DFT results

Q: What does HSE06 give for Ag3SnGe3SiP6 (Fmm2)?
A: The calculated Eg is 0.61 eV.

Q: What does HSE06 with spin-orbit coupling give for BiO2 (P63/mmc)?
A: The bandgap calculated using HSE06 with SOC is 0.17 eV and the topologically nontrivial band gap calculated with HSE06 is 0.17 eV.